Simulation summary

Crystal & Space group & Case & Theory & Result \\
\hline
TiMoN2 & P-3m1 & (10-10) surface, 4.9 Å film & DFT-LDA & work function Φ 4.64 eV \\
Ta3NbW2Ru2 & Pmm2 & neutral Ta-on-Ru antisite, 32-atom cell & HSE06 hybrid DFT & density of states N(E) averaged over approximately E$_F$ ± 0.4 eV 0.380 states/eV per atom \\
MgMoF$_6$ & C2/m & two-dimensional (2D) nanosheet, 1-layer slab & HLE16 & ionization energy 9.26 eV \\
Cu$_2$TeSe$_3$ & Cc & - & r2SCAN meta-GGA & shortest interatomic distance 2.386 Å \\
Zn$_4$AlIn$_3$N$_4$O$_4$ & P1 & - & DFT (PBEsol) & formation energy per atom -0.93 eV per atom \\
La$_2$Pt$_3$As & Fmmm & Bi on the As site (Bi$_{\mathrm{As}}$), sublattice concentration 1/6 & r²SCAN+D3(BJ)-ATM & ΔE$_{sub}$ 1.57 eV \\
Ca$_2$AlO$_4$ & I4/mmm & neutral Al vacancy (V$_{\mathrm{Al}}$), 35-atom supercell, elemental reference states & r2SCAN meta-GGA & formation energy 13.57 eV \\
Hf2ZrC3 & I4/mmm & (100) surface, 9.8 Å film & HSE06 hybrid DFT & theoretical band-gap energy 0.00 eV \\